formula & system & theory & remark & CTL (+2/+1) referenced to the VBM of single-layer WSe$_{2}$ [eV] & transition level below conduction band of monolayer WSe2 (+2/+1) [eV] & Fermi level above the amorphous HfO$_{2}$ VBM at which charge states +2 and +1 have equal formation energy [eV] & E$_{c}$ − E(+2/+1), amorphous HfO$_{2}$ [eV] \\
\hline
V_O near the a-HfO$_{2}$/1L-WSe$_{2}$ interface & distance to interface 2 = 1.5 Å, in a-HfO$_{2}$, Hf coordination number 3 & HSE06+D3(BJ) & one site in one model; one charge is only metastable; a nearby site is lower; a lower state of another sort isn't counted; a lower structure may be missing; this method missed its lab check & 1.81 & -0.06 & 4.10 & 1.46 \\